DFT results

ordered MgS₀.₅Te₀.₅(11-20) slab (#160), film thickness 6.4 Å by DFT-PBEsol -> electron affinity (EA) 3.26 eV
ordered InP₀.₅As₀.₂₅Sb₀.₂₅ (#8), Ge_P center (site 3 of 4), site fraction 1/8 by DFT-PBEsol -> substitution energy 1.06 eV
ordered Cd₀.₇₅Hg₀.₂₅Se₀.₅S₀.₅ (#38) by PBEsol+D3 (remark: doubtful: it includes the strain energy of another functional's geometry) -> formation energy from the elements -0.49 eV/atom
MoLi₂OF₅ (#8), neutral V_F center (site 2 of 3), 27-atom supercell by CAM-B3LYP (remark: doubtful) -> theoretical largest energy gap near the Fermi level 5.310 eV
YSc3Al4 (Im-3m) by DFT (r2SCAN) -> V/N 20.3 Å3/atom
Nb₁₀Ti(001) slab (#12), film thickness 12.3 Å by DFT (r2SCAN) -> specific surface energy 2.53 J/m^2
MgAgBi, (110) film, about 12 Å thick, with Hg for the outermost Ag by DFT (r2SCAN) -> DOS within ~0.2 eV of E_F 0.412 states/eV per atom
Ta2W2SSe7 (Pm), neutral Cu interstitial, 24-atom cell by rVV10 -> DOS within ~0.4 eV of E_F 0.421 states/eV per atom
wurtzite BeO (P63mc), Ag substituting for Be, 1 in 18 by DFT-PBEsol -> M_tot per cell 0.999 μB, max. atomic spin moment m_s 0.359 μB
CsRb3Hg4 (P1) by DFT (r2SCAN) -> V/N 44.2 Å3/atom
Zn₂AgSc (#225), La_Sc center, site fraction 1/8 by SOGGA11 -> DOS within ~0.4 eV of E_F 0.461 states/eV per atom
orthorhombic WP₂(100) slab, film thickness 9.5 Å by r²SCAN+SOC -> DOS within ~0.2 eV of E_F 0.574 states/eV per atom